First-principles data

4H-SiC, rhodium-on-silicon substitution (Rh_Si), Si(h) site, total magnetization 0 μ_B (q = +1) and 1 μ_B (q = 0) by r2SCAN (remark: such values missed their lab check) → luminescence band width at 0 K for capture of an electron by the defect with charge +1 0.36 eV, emission FWHM at 0 K for hole capture in charge state 0 0.35 eV